Simulation summary

Compound & Symmetry & System & Functional & Remark & Result & experiment \\
\hline
Sc₅Rh₆Ga & #71 & (001)-oriented surface, d_slab = 20.0 Å & GAM & doubtful: it includes the strain energy of another functional's geometry & surface energy 1.84 J/m2 & - \\
Al5PSb4 & R3m & Pb substituting for Al (site 1 of 5), 1 in 20 & DFT (PBEsol) & doubtful: the moment doesn't fit the electron count, so bands are partly filled on this k-mesh & total spin magnetic moment of the cell 0.556 μ_B; largest local magnetic moment (spin contribution) 0.069 μ_B & - \\
ScZn₂Ge & #123 & neutral V_Sc, 32-atom supercell & DFT (r2SCAN) & - & DOS near EF (about ±0.4 eV) 0.299 states/eV per atom & - \\
ordered ScAs₀.₅Sb₀.₅ & #166 & Sn_Sb, 1 out of 7 & hybrid DFT (HSE06) & - & DOS near EF (about ±0.4 eV) 0.180 states/eV per atom & - \\
CaRhAl11 & P-1 & neutral Al interstitial, 26-atom cell & DFT (r2SCAN) & - & maximum change in position of a host atom 1.927 Å & - \\
Cu2InGaSe2Te2 & C2 & As substituting for Te, 25% As & DFT (r2SCAN) & - & a-axis length 8.183 Å; unit-cell edge length b 11.81 Å; lattice parameter c 5.837 Å; average distance from the dopant site to its 4 nearest neighbors 2.428 Å; volumetric strain based on volume per atom -3.258 % & - \\
MgTe & #160 & P_Te (site 3 of 3), 1 out of 12 & DFT (PBEsol) & - & theoretical maximum gap around the Fermi energy 2.298 eV; theoretical ε(lowest unoccupied) − ε(highest occupied) 0.000 eV & undoped MgTe (phase not stated): band gap 3.5 eV (approximate value) \\
Ag₃Cu₂Al₂ & #160 & Fe_Cu (next to 6 Ag and 6 Cu), 1 out of 8 & DFT (PBEsol) & - & DOS near EF (about ±0.4 eV) 0.394 states/eV per atom; spin polarization ratio near the Fermi energy -25.62 %; total spin magnetic moment of the cell 2.839 μ_B; largest local magnetic moment (spin contribution) 2.955 μ_B & - \\
Co₃BSn & #221 & neutral V_Sn, 35-site supercell, all Δμ = 0 relative to the elemental phases & PET-OMat-S (machine-learned potential) & - & defect formation enthalpy ΔHf 2.76 eV & - \\
8H-SiC & - & O_C (site 3 of 4), 12.5% O doping & GFN1-xTB (tight binding) & - & theoretical ε(lowest unoccupied) − ε(highest occupied) 0.622 eV & - \\
Heusler ScPd₂Pb & - & - & DFT (PBEsol) & - & DOS near EF (about ±0.4 eV) 0.487 states/eV per atom & - \\
CrFe₅Ni₆ & #12 & neutral Cr_Fe (next to 1 Cr, 3 Fe and 8 Ni), 24-atom supercell & DFT (PBEsol) & doubtful & DOS near EF (about ±0.4 eV) 1.007 states/eV per atom; spin polarization ratio near the Fermi energy -21.42 %; total spin magnetic moment of the cell 24.29 μ_B; largest local magnetic moment (spin contribution) 2.552 μ_B & - \\